Formula & Space group & Theory & Remark & Average electron speed at the Fermi level [10⁵ m/s] \\
\hline
TaAl & Pm-3m & HISS & doubtful & 5.692 \\
La2CoAg & P4/mmm & MVS & doubtful & 3.722 \\